Calculated properties

1. outward transport of boron atoms at the NiAl (100) facet terminated by aluminum, 1.5 B/nm², most stable site at 2.15–4.3 Å depth → most stable site at depth ≤ 2.15 Å: rev-vdW-DF2 (remark: not checked against measurements; run without spin, though it may be magnetic; a lower route may have been missed) overall electronic energy barrier (w/o ZPVE) 0.23 eV, zero-point vibrational energy (ZPVE) correction to the barrier height -0.02 eV, frequency factor at 300 °C 7.3e+12 s⁻¹
2. cubic Sc2O3 (No. 206), Sc vacancy, Sc site surrounded by 6 O atoms averaging 2.12 Å away, m_tot(q = +2) = 1 μB, m_tot(q = +1) = 0 μB: HSE06 + one-dimensional multiphonon theory (remark: the same atoms are lower as another defect; the spin is unsure; may be a broken-symmetry spin state; such values missed their lab check badly, and real capture can be far faster) σ_p (direct multiphonon, 300 K, q = +1) 3.9e-18 cm², σ_p (direct multiphonon, 150 K, q = +1) 6.1e-19 cm², σ_p (direct multiphonon, 450 K, q = +1) 9.7e-18 cm², hole trapping coefficient at 300 K via direct multiphonon emission, trap charge state +1 prior to capture 1.8e-11 cm³/s, thermal activation energy of σ_p near 300 K, hole capture by the defect in charge state +1 0.06 eV
3. a-In–Ga–Zn–O with cation ratio In:Ga:Zn = 1:1:4, O atom (bonded to 1 In, 1 Ga and 2 Zn; to 1 In, 1 Ga and 1 Zn without the defect; 2.86 Å from the defect) at interstitial H (charge -1; as H on metal; nearest metals In at 1.8 Å, In at 2.1 Å, Zn at 2.2 Å, Zn at 2.4 Å and Zn at 3.2 Å): r²SCAN (remark: such values missed their lab check; a learned potential made the glass; usually not the lowest form at this charge; the sign means little, as η is near 1) ¹⁷O C_Q -3.36 MHz, electric-field-gradient (EFG) asymmetry η 0.95
4. B1 MgO, B-on-Mg substitution adjacent to a Li-on-Mg substitution, charge -1, spin 1/2, about Cs symmetry, nucleus: O with 5 Mg at 1.96 to 2.05 Å, 2.75 Å from the atom with the most spin: HSE06 ¹⁷O principal hyperfine coupling constant (smallest in magnitude) -40.9 MHz, oxygen-17 hyperfine interaction tensor eigenvalue with the middle absolute value -40.9 MHz, oxygen-17 hyperfine interaction tensor eigenvalue farthest from zero -55.1 MHz, core spin-polarisation contribution to A_iso(¹⁷O) 2.93 MHz
5. sapphire (Al2O3), Ca-on-Al substitution adjacent to an Y-on-Al substitution, lowest-energy configuration for each charge state: HSE06 (remark: not checked against measurements) relaxation volume in charge state 0 24.2 Å^3
6. Th substituting for Ir at the Σ9 (221)[1-10] symmetric tilt grain boundary in fcc Ir, one Th atom per 0.45 nm² of boundary, pulled along its normal at 0 K with the lateral lattice held, 76-site bicrystal 5.4 Å across at its narrowest with boundaries 13 Å apart, strain counted from the clean bicrystal's length, tension positive: RPBE (remark: not fully relaxed; a rearranged structure's, as it has already given way in part) tensile stress at 18% strain 13.0 GPa
7. Pt2Al3 (No. 164), free-standing (10-10) nanofilm (thickness 0.44 nm), thickness 4 atomic layers, two Al-terminated surfaces, T = 300 K, I ∥ [1-210]: r²SCAN (remark: not checked against measurements; very sensitive to the Fermi level) ballistic conductance per unit width for a Fermi level shift of -0.2 eV 1.54 G₀/nm, ballistic conductance per unit width for a Fermi level shift of -0.1 eV 0.983 G₀/nm, ballistic conductance per unit width for a Fermi level shift of +0.1 eV 4.06 G₀/nm, ballistic conductance per unit width for a Fermi level shift of +0.2 eV 4.17 G₀/nm
8. V_O carrying 2 extra F atoms near the amorphous SiO2/orthorhombic HfO2(100) interface, 0.3 Å beyond interface 1, inside orthorhombic HfO2: HSE06 (remark: one site in one model; includes a wider rearrangement of the stack; not checked against measurements) E_B (positive = exothermic binding) from 2 atomic F, same charge +1 on both sides of the reaction 8.65 eV
9. rock-salt MgO with 2 B for Mg and 2 N for O in 16 formula units, lowest arrangement found, stress-free, space group Cc: r²SCAN+rVV10 (remark: not checked against measurements; the rock-salt cell is probably only metastable) O character of the VBM 0.49, N character of the VBM 0.46, Mg character of the VBM 0.05, CBM O fraction 0.42, CBM Mg fraction 0.35, CBM B fraction 0.13
10. aminated monoclinic HfO2(001) with 3.8 bridging NH2 and 3.8 bridging OH per nm², recoil ejection of Hf(NH2) from the surface, outward-normal kick to the whole Hf(NH2) group incl. shared ligands, 5 Hf-O and 1 N-Hf bonds to the surface, Hf 2.15 Å below the highest atom, 1.06 nm² cell, 0 K, one trajectory, 14.65 eV recoil, departing fragment = kicked atoms plus ligands that stayed on them, minus any that broke away: r²SCAN molecular dynamics (remark: may be off, as the trajectory didn't conserve energy well) force opposing the fragment's departure at 14.8 fs 5.93 eV/Å, force opposing the fragment's departure at 29.8 fs 4.93 eV/Å, force opposing the fragment's departure at 46.3 fs 4.65 eV/Å, force opposing the fragment's departure at 65.8 fs 4.79 eV/Å, force opposing the fragment's departure at 92.8 fs 3.79 eV/Å, force opposing the fragment's departure at 128.8 fs 2.71 eV/Å
11. (0001)-oriented wurtzite-type Ga0.67Sc0.33N between W-terminated WN(0001) electrodes at zero bias, 8 cation planes, zigzag-chain ordered alloy of the minority cation, NiAs-type WN clamped to the film's in-plane lattice parameter, single-domain film: LDA on r²SCAN+rVV10 geometries (remark: the same calculation in HSE06 missed its lab check; an interface reacted) electron barrier Φ_e at the interface with negative bound polarization charge 0.93 eV, electron Schottky barrier height with polarization pointing toward the interface 0.91 eV, p-type SBH (polarization away from the interface) 2.13 eV, Schottky barrier for holes Φ_Bp (P toward the contact) 2.15 eV
12. amorphous ternary oxide containing indium and gallium in a mole ratio of 1 to 1, O atom (neighbours Ga at 1.94 Å (which has 4 O), Ga at 1.95 Å (4 O), Ga at 2.17 Å (5 O), In at 2.25 Å (5 O)), melt-quench model no. 8, without defects, 1 eV smearing, energy calibration from the experimental ZnO peak position: r²SCAN with a full core hole (remark: not checked against measurements; a learned potential made the glass) X-ray absorption cross-section σ at O K-edge peak 1 of 2 1.59 Mb, oxygen K-edge photoabsorption cross section at peak 2 of 2 0.85 Mb
13. ZnSe (F-43m) with N on 3.12% of the Se sites (6.9×10²⁰ cm⁻³), periodic array of neutral dopants, at the undoped r2SCAN lattice, no spin-orbit coupling: LAK on r²SCAN geometries (remark: the same calculation in HSE06 missed its lab check) calculated doped-minus-undoped band gap difference using the host-like band edges -0.173 eV
14. Ag monomer on bare ZrN(100): RPBE (remark: the same calculation in r2SCAN+rVV10 missed its lab check on metal adatoms; the program warned about an electronic state) energy change on adsorbing an isolated atom on the surface (negative if bound) -1.495 eV
15. a free-standing (10-10) film of 6 cation layers cut from wurtzite (P63mc) ZnO, 2×1 cell, bare, doped with 1 Be for Zn per 34 Å² cell, dopants in the middle layers: r²SCAN+rVV10 (remark: not checked against measurements) solution energy (taking up wurtzite BeO and giving off wurtzite ZnO) 0.469 eV per Be, unsigned change in vacuum-level step relative to the undoped film 0.08 eV
16. 4H-SiC, vanadium-on-Si substitution adjacent to a Si vacancy, first defect on the hexagonal (h) and second on the cubic (k) Si site, net magnetic moment 1 μB when the charge is 0 and 2 μB when it is -1: DD-r²SCAN (remark: the same atoms are lower as another defect; the spin is unsure; may be a broken-symmetry spin state; such barriers missed their lab check, and real ones can be far lower) Marcus barrier for conduction-band electron capture by the 0 charge state 2.00 eV, height of the crossing point above the initial-state minimum in the configuration coordinate diagram, hole capture at q = -1 2.24 eV, activation barrier for capture of a hole at charge -1, Marcus model 2.14 eV
17. gas-phase dissociative electron attachment e⁻ + SiEt3Cl → SiEt3 + Cl⁻: CCSD(T)//ωB97X-D3(BJ) (remark: not checked against measurements) thermochemical threshold at 0 K 1.54 eV
18. Si2Cl6* ⟶ SiCl2SiCl3* + Cl* on a 10.2 nm⁻² P-precovered, Si-terminated IrSi(011) surface (b < a < c), surface cell area 1.57 nm²: optB88-vdW//rev-vdW-DF2 (remark: not checked against measurements; the surface itself rearranges; the layer rearranges into a higher form than its reference, and a lower one may exist; an adsorbed state may be short-lived) ΔE_r (each adsorbed species calculated separately) 0.25 eV
19. adsorbed P atom on the Rh(111) surface, phosphorus in the energetically favored site, area density 1.8 nm⁻²: rev-vdW-DF2 (remark: this method missed its lab check on pure metals) P chemisorption energy (gas ref. PH3 − 3/2 H2, exothermic negative) -2.30 eV
20. the reaction NH3* → NH2* + H* on Ru(0001) precovered with 9.8 CO per nm², 1.02 nm² cell: harmonic transition-state theory on RPBE//rev-vdW-DF2 (remark: any barrier to entering the layer is left out) log10 of the reactive uptake coefficient at 300 °C, excluding site blocking by the layer -11.4
21. a-In–Ga–Zn–O with cation ratio In:Ga:Zn = 1:1:2, Ga atom (bonded to 4 O at 1.85 to 1.91 Å), undefected host, quenched structure no. 7: r²SCAN (remark: such values missed their lab check; a learned potential made the glass) NQCC C_Q for Ga-71 11.2 MHz, electric-field-gradient (EFG) asymmetry η 0.88
22. reaction CoCp(CO)2* → CoCp(CO)* + CO* on Si-terminated CoSi2(111) precovered with 5.4 CH3 per nm², surface cell area 1.49 nm²: harmonic transition-state theory on rev-vdW-DF2 (remark: this method missed its lab check on clean surfaces' barriers; the surface itself rearranges; may be too fast, as any rise to the separated fragments isn't counted) log10 k_fwd (s⁻¹) at 200 °C 10.5, log10 k_fwd (s⁻¹) at 300 °C 11.0, log10 k_fwd (s⁻¹) at 400 °C 11.3, log10 of the reactive uptake coefficient at 300 °C, excluding site blocking by the layer 0.0
23. the reaction SiH3CH3* → SiH2CH3* + H* on Si-terminated C54-TiSi2(111) precovered with 17.6 Ti per nm², 1.36 nm² cell: harmonic transition-state theory on optB88-vdW//rev-vdW-DF2 (remark: the same calculation in rev-vdW-DF2 missed its lab check on clean surfaces' barriers; the program warned about an electronic state; an adsorbed state may be short-lived) log10 k_b (s⁻¹ per site, unit coverages) at 300 °C 6.1
24. interstitial hydrogen in amorphous indium zinc oxide (In:Zn = 2:1), simulation cell of 168 atoms, sample ID 4, Fermi level at the conduction band bottom, energies vs. ½H2: DD-PBE0 (remark: a learned potential made the glass; the activation energy is too high, to judge by measurements) E_f + E_m (lowest formation energy, long-range migration barrier), q = +1 -0.15 eV